Computed values

- an O vacancy near the interface of amorphous HfO2 on monolayer WS2, 5.2 Å into the amorphous HfO2 from interface 1, at a site bonded to 4 Hf: HSE06+D3(BJ) (remark: one site in one model; one charge is only metastable; includes a wider rearrangement of the stack; not converged with the cell's size; a lower structure may be missing; this method missed its lab check; includes rebonding) vertical level above valence band of monolayer WS2 (charge +1 to +2) 0.75 eV, structural relaxation energy after vertical charging, q = +1 to q = +2 3.09 eV, configuration coordinate displacement ΔQ for the +2/+1 transition 40.0 amu^½ Å